Calculated properties

Ni1 Os3 Y2 (R3̄m, rhombohedral) | r2SCAN meta-GGA | formation enthalpy -0.36 eV/atom
Ga2 Mg1 (P6/mmm, hexagonal) | r2SCAN meta-GGA (remark: metallic, and in good metals electrons carry most of the heat) | Pugh ratio (K/G) 4.37 | longitudinal wave velocity 3.92 km/s | sound velocity vT (shear mode) 1.64 km/s | Debye-averaged speed of sound 1.86 km/s | Debye temperature 211 K | minimum lattice contribution to the thermal conductivity 0.58 W m⁻¹ K⁻¹
RbPm(SeO4)2 (P-3) | r2SCAN meta-GGA | ab-plane effective electron mass 0.60 m₀ | electron effective mass along c 0.66 m₀
Na1 O3 Pu1 (Pnma, orthorhombic) | r2SCAN meta-GGA | magnetisation μ0M 0.51 T
Ag2SiSe3 (Cc) | r2SCAN+rVV10 shifted to the HSE06 gap | RI at 589 nm (vibration direction 9° from a) 2.87 | RI at 589 nm (close to the ab-plane normal) 3.11 | RI at 589 nm (along b) 3.13
F5 K2 Pd1 Rb1 (P4/mbm, tetragonal) | r2SCAN meta-GGA | mean atomic volume 17.7 Å3/atom
Cr1 Li5 O4 (P2/m, monoclinic) | r2SCAN+U | electron mass parallel to the b-axis 2.6 m₀
F6 Mn2 Na4 O7 P2 (P2/c, monoclinic) | r2SCAN+U | elastic stiffness constant C11 96.9 GPa | elastic stiffness constant C12 31.4 GPa | elastic stiffness constant C13 43.5 GPa | elastic stiffness constant C22 72.8 GPa | elastic stiffness constant C23 41.8 GPa | elastic stiffness constant C33 103 GPa